Computed values

[r2SCAN] oxygen vacancy (V_O) in amorphous indium scandium oxide with In:Sc = 5:1, mean over sites, Fermi level at the conduction band minimum, against ½O2 (remark: a learned potential made the glass; not checked against measurements): energy required to form the defect in charge state +2 = 2.67 eV
[rev-vdW-DF2] SiHI2_ad on the CoSi(100) facet terminated by both Co and Si and already bearing Cl adatoms at an areal density of 8.5 nm⁻², simulation cell of 1.17 nm² in the surface plane (remark: this method missed its lab check on clean surfaces; the surface itself rearranges; the layer rearranges into a higher form than its reference, and a lower one may exist): reaction energy to form it from the gases HI, SiH4 and H2 = -0.47 eV, change in adsorbate binding energy from the clean surface (positive = weakened, negative = strengthened) = 3.38 eV
[rev-vdW-DF2] SiI2CH3 on the Sc/Si-terminated ScSi(010) surface (c < a < b setting) (remark: this method missed its lab check; some starts fell apart, so it may be short-lived): ΔEf [CH4(g)/SiH4(g)/HI(g)/H2(g) reference] = -3.69 eV
[r2SCAN] interstitial H near the pseudomorphic Al0.5Ga0.5N/GaN(0001) interface, 5.1 Å into the GaN from interface 2, the N face, (000-1), of GaN against Al0.5Ga0.5N, bonded to 1 N at charge +1, bonded to 3 Ga at charge -1, Fermi level at the VBM of GaN, against H2 molecules (remark: one site in one model; its depth differs with its charge; not checked against measurements): formation energy of the +1 charge state = -0.19 eV
[DD-PBE0] self-trapped holes (a peroxide at charge +2) in amorphous Ga-Zn oxide (Ga:Zn = 1:5), on atoms within a few Å of a valence-band-top O site, original O–Zn bonds 1.90/1.98/1.98/2.01 Å, Fermi level at the conduction band minimum, vs the pristine film (remark: a learned potential made the glass; not checked against measurements, and a related check on crystals missed; one site in one model): energy required to form the defect in charge state +2 = 4.39 eV
[optB88-vdW//rev-vdW-DF2] N(CH3)2 adsorbed on Si-terminated Mo3Si(110) precovered with 8.9 C per nm², 1.35 nm² cell (remark: the same calculation in rev-vdW-DF2 missed its lab check on clean surfaces; the surface itself rearranges; may include a further rebuilding of the surface): reaction energy to form it from the gases CH4, NH3 and H2 = 0.41 eV, change in adsorbate binding energy from the clean surface (positive = weakened, negative = strengthened) = -0.51 eV
[HISS] interstitial C near the interface of amorphous Al2O3 on amorphous InGaZn4O7, 0.1 Å into the amorphous Al2O3 from interface 2, bonded to 2 O + 1 Zn at charge +3, bonded to 1 Ga + 1 O + 1 Zn at charge 0, Fermi level at the VBM of amorphous InGaZn4O7, against graphite (remark: one site in one model; includes a wider rearrangement of the stack; the defect moves or rebonds away from this site; not checked against measurements): formation energy of the +3 charge state = -5.37 eV, formation energy of the +2 charge state = -4.43 eV
[HSE06] F_i defect in amorphous In-Zn oxide, cation ratio In:Zn = 1:3, site where it relaxes to a fluoride ion in charge state -1, F coordinated to two Zn atoms at 2.03 and 2.05 Å, EF at the CBM, relative to ½F2 (remark: a learned potential made the glass; not checked against measurements; one site in one model): energy required to form the defect in charge state -1 = -2.84 eV
[optB88-vdW//rev-vdW-DF2] CHOH(ads) on Ru(0001) at a preadsorbed dmpd coverage of 1.3 nm⁻², 1.59 nm² cell, dmpd: 2,4-dimethylpentadienyl (remark: the same calculation in rev-vdW-DF2 missed its lab check on clean surfaces; an adsorbed state may be short-lived): reaction energy to form it from the gases CH4, H2O and H2 = 1.34 eV
[optB88-vdW//rev-vdW-DF2] atomic H adsorbed on Al-terminated θ-CuAl2(001) precovered with 16.4 H per nm², simulation cell of 1.83 nm² in the surface plane (remark: the same calculation in rev-vdW-DF2 missed its lab check on clean surfaces; the surface itself rearranges; may include a further rebuilding of the surface): formation energy referenced to gas-phase H2 = -0.12 eV
[HSE06] V_N near the Al2SiO5/GaN(0001) interface, 4.1 Å into the GaN from interface 1, the Ga face, (0001), of GaN against Al2SiO5, at a site bonded to 4 Ga, Fermi level at the VBM of GaN, against N2 molecules (remark: one site in one model; not checked against measurements): formation energy of the +3 charge state = 0.29 eV, formation energy of the +2 charge state = 0.74 eV, formation energy of the +1 charge state = 1.12 eV, formation energy of the 0 charge state = 4.08 eV, formation energy of the -1 charge state = 7.13 eV
[r2SCAN] interstitial O in amorphous In-Ga-Zn oxide (In:Ga:Zn = 2:1:2), at a site where it rests at charge 0 as a peroxide ion, with O bonded to Zn at 1.95 Å, In at 2.14 Å, and O bonded to In at 2.17 Å, In at 2.34 Å, Fermi level at the conduction band minimum, against ½O2 (remark: a learned potential made the glass; not checked against measurements, and a related check on crystals missed; one site in one model): energy required to form the defect in charge state -2 = -0.26 eV
[r2SCAN] a C vacancy near the interface of nitrided SiO2 on the polar faces of 4H-SiC, 1.3 Å into the 4H-SiC from interface 1, the Si face, (0001), of 4H-SiC against nitrided SiO2, at a site bonded to 4 Si, Fermi level at the VBM of 4H-SiC, against graphite (remark: one site in one model; the defect moves or rebonds away from this site; not checked against measurements): formation energy of the +2 charge state = 1.44 eV, formation energy of the +1 charge state = 2.61 eV
[HSE06] F_O in amorphous Ga-Zn oxide (Ga:Zn = 1:1), site-averaged (n = 5), defect anion environment 1 Ga + 1 Zn, EF at the conduction band minimum, reference states ½F2 and ½O2 (remark: a learned potential made the glass; not checked against measurements; some of its traps are shallow in r2SCAN, and may ionise in a larger cell): energy required to form the defect in charge state -1 = 0.51 eV
[HISS] W on Si's site near the interface of SiO2 on Si(001) (model 3), 1.4 Å into the amorphous SiO2 from interface 2, at a site bonded to 4 O, Fermi level at the VBM of Si, against bcc W and Si (remark: one site in one model; includes a wider rearrangement of the stack; a hybrid's energy for a metal is a doubtful reference; not checked against measurements): formation energy of the -1 charge state = 7.44 eV
[RPBE//rev-vdW-DF2] SiH3SiHSiH3 adsorbed on Si-terminated IrSi(011) (axes b < a < c) precovered with 2.5 CH2CHCH2 per nm², simulation cell of 1.57 nm² in the surface plane (remark: the same calculation in rev-vdW-DF2 missed its lab check on clean surfaces; the layer rearranges into a higher form than its reference, and a lower one may exist; an adsorbate has partly split): E_f (vs. SiH4(g), H2(g)) = 0.24 eV
[optB88-vdW//rev-vdW-DF2] SiH2CH3 coadsorbed with a pre-existing Cp adlayer (1.9 per nm²) on Ni/Si-terminated NiSi(111), simulation cell of 1.54 nm² in the surface plane (remark: the same calculation in rev-vdW-DF2 missed its lab check on clean surfaces): reaction energy to form it from the gases CH4, SiH4 and H2 = -0.84 eV
[RPBE//rev-vdW-DF2] CH2 adsorbed on Mo(110) precovered with 3.6 PF3 per nm², 1.12 nm² cell (remark: the same calculation in rev-vdW-DF2 missed its lab check on clean surfaces): E_f (vs. CH4(g), H2(g)) = 0.52 eV, change in adsorbate binding energy from the clean surface (positive = weakened, negative = strengthened) = -0.19 eV
[RPBE//rev-vdW-DF2] Rh(C2H4)2Cp adsorbed on Rh(211) precovered with 7.3 CO per nm², simulation cell of 1.78 nm² in the surface plane (remark: the same calculation in rev-vdW-DF2 missed its lab check on clean surfaces): formation energy (against Rh(C2H4)2Cp(g)) = 2.62 eV, change in adsorbate binding energy from the clean surface (positive = weakened, negative = strengthened) = 2.88 eV
[r2SCAN+rVV10//rev-vdW-DF2] SiH3 adsorbed on the silicon-terminated (112) face of tetragonal WSi2 already covered with 14.5 oxygen atoms per square nanometer, simulation cell of 1.24 nm² in the surface plane (remark: the same calculation in rev-vdW-DF2 missed its lab check on clean surfaces; the surface itself rearranges; the layer has a lower arrangement that the search missed; may include a further rebuilding of the surface): E_f (vs. SiH4(g), H2(g)) = -0.02 eV
[HISS] Ga on Si's site near the interface of Si3N4 on the polar faces of Al0.25Ga0.75N, 3.7 Å into the amorphous Si3N4 from interface 2, the N face, (000-1), of Al0.25Ga0.75N against Si3N4, at a site bonded to 4 N, Fermi level at the VBM of Al0.25Ga0.75N, against α-Ga and Si (remark: one site in one model; a hybrid's energy for a metal is a doubtful reference; not checked against measurements): formation energy of the -1 charge state = 3.18 eV
[r2SCAN+rVV10//rev-vdW-DF2] HCO on iridium(111) with a Me-amd precoverage of 2.5 per nm², 1.61 nm² cell, Me-amd: N,N'-dimethylacetamidinate (remark: the same calculation in rev-vdW-DF2 missed its lab check on clean surfaces): reaction energy to form it from the gases CH4, H2O and H2 = 1.22 eV
[RPBE//rev-vdW-DF2] CH3C surface species on a Ni2Al3(10-11) slab with aluminum termination (remark: the same calculation in rev-vdW-DF2 missed its lab check): E_f (vs. CH4(g), H2(g)) = 1.52 eV
[DD-PBE0] N_O in amorphous In-Ga oxide (In:Ga = 1:5), at an O site with original bond lengths of 1.86 and 1.89 Å (Ga–O) and 2.08 Å (In–O), EF at the CBM, relative to ½N2 and ½O2 (remark: a learned potential made the glass; not checked against measurements, and a related check on crystals missed; a single hole may be bound too weakly; one site in one model): energy required to form the defect in charge state 0 = 4.59 eV
[HSE06] interstitial H in amorphous In-Ge oxide (In:Ge = 5:1), mean over 10 sites with 2 In around the site, Fermi level at the conduction band minimum, against ½H2 (remark: a learned potential made the glass; not checked against measurements): E_f (q = -1, hydride only at q = -1) = 1.46 eV
[HSE06] interstitial O atom in the vicinity of the a-HfO2/a-Al2O3 interface, 4.9 Å deep in a-Al2O3 from interface 1, 2 Al + 1 O bonded in charge state 0, 3 Al bonded in charge state -2, EF = VBM of amorphous HfO2, O2-molecule chemical potential (remark: one site in one model; the defect moves or rebonds away from this site; not converged with the cell's size; its depth differs with its charge; not checked against measurements): formation energy of the -1 charge state = 3.42 eV, formation energy of the -2 charge state = 5.28 eV
[r2SCAN+rVV10//rev-vdW-DF2] surface-adsorbed cyclo-CCHCHCHCH on Si-terminated, (10-11)-oriented hexagonal MoSi2 (remark: the same calculation in rev-vdW-DF2 missed its lab check): E_f (vs. CH4(g), H2(g)) = 5.86 eV
[RPBE//rev-vdW-DF2] Al(MeCp)I adsorbed on Al-terminated D023-ZrAl3(110) (remark: the same calculation in rev-vdW-DF2 missed its lab check; some starts fell apart, so it may be short-lived): E_f (vs. Al(s), CH4(g), HI(g), H2(g)) = 5.48 eV
[rev-vdW-DF2] Ti(CH3)Cl on Al-terminated Al3Ti(110) with a preadsorbed Al(CH3) density of 5.7 × 10¹⁴ cm⁻², simulation cell of 1.4 nm² in the surface plane (remark: this method missed its lab check on clean surfaces; the layer has a lower arrangement that the search missed; the search may have missed a lower arrangement of the layer): E_f (vs. Ti(s), CH4(g), HCl(g), H2(g)) = -1.56 eV, change in adsorbate binding energy from the clean surface (positive = weakened, negative = strengthened) = 0.03 eV
[rev-vdW-DF2] Al(CH3)2 adsorbed on the mixed aluminum/scandium-terminated (111) face of Al3Sc already covered with 4.3 N(CH3)2 species per square nanometer, simulation cell of 1.16 nm² in the surface plane (remark: this method missed its lab check on clean surfaces): formation energy (reference species: Al(s), CH4(g), H2(g)) = 0.39 eV, change in adsorbate binding energy from the clean surface (positive = weakened, negative = strengthened) = 0.10 eV
[HSE06] interstitial H in the near-interface region of the HfO2/GaN(0001) system, 0.1 Å into the GaN from interface 2, the N face, (000-1), of GaN against HfO2, bonded to 1 N at charge +1, bonded to 3 Hf at charge -1, Fermi level at the VBM of GaN, against H2 molecules (remark: one site in one model; not checked against measurements): formation energy of the +1 charge state = -2.68 eV
[RPBE//rev-vdW-DF2] Al(CH3)2 adsorbed on Al-terminated RuAl(100) precovered with 3.1 cyclopentadienyl (Cp) per nm², simulation cell of 1.61 nm² in the surface plane (remark: the same calculation in rev-vdW-DF2 missed its lab check on clean surfaces; an adsorbed state may be short-lived): formation energy (reference species: Al(s), CH4(g), H2(g)) = 1.73 eV